orthorhombic perovskite-structured CaSnO₃(001) covered by Co(0001) | r2SCAN+rVV10 with HSE06 band edges | electron Schottky barrier: 0.666 eV